DFT results

In2S3 monolayer (α-In2Se3 prototype), fixed-cell homogeneous polarization reversal path at a biaxial strain of -1% by r2SCAN+rVV10 (remark: not checked against measurements) → switching barrier 17.81 meV per 5-atom cell
Ga2Se3 monolayer (α-In2Se3 prototype), fixed-cell homogeneous polarization reversal path at a biaxial strain of -1% by GGA-PBEsol (remark: not checked against measurements; the gap closes away from the polar form, so it's sensitive to the k-mesh) → switching barrier 104.34 meV per 5-atom cell
monolayer α-In2Se3, fixed-cell homogeneous polarization reversal path at a biaxial strain of +4% by HSE06 on r2SCAN+rVV10 geometries (remark: not checked against measurements; not at this method's own saddle) → switching barrier 150.51 meV per 5-atom cell
Ga2S3 monolayer (α-In2Se3 prototype), fixed-cell homogeneous polarization reversal path at a biaxial strain of -2% by HSE06 on r2SCAN+rVV10 geometries (remark: not checked against measurements; not at this method's own saddle) → switching barrier 107.53 meV per 5-atom cell